hexagonal Mo3VS8 (P-6m2), under biaxial strain of -3% in the (0001) plane
functional: PBE+D3(BJ)
strain normal to the (0001) plane: 1.167 %

monoclinic HfSiC2 (Pm), at the lattice parameters of TiSiC2
functional: HSEsol
theoretical band gap: 0.87 eV

rhombohedral Y2Se3 (R-3m)
functional: HSE06@PBE
theoretical band gap: 2.41 eV

orthorhombic SnSiO4 (Cmmm), sheared by +2.25% between the [001] and [010] axes
functional: LDA
electron effective mass: 0.30 m_e

tetragonal Bi2O2Se (I4/mmm), under biaxial strain of +0.8% in the (001) plane
functional: GLLB-SC
theoretical smallest direct gap: 2.419 eV

HfTiCoSi2 (I-4m2)
functional: PBE
formation energy: -0.55 eV/atom

monoclinic CdZnW2O8 (P2), -3% biaxial strain parallel to (001), zero out-of-plane strain
functional: PBEsol
remark: doubtful
electron effective mass: 2.34 m_e

monoclinic In2GeSnO7 (Cm)
functional: MACE-MPA-0 (machine-learned potential)
bulk modulus: 98 GPa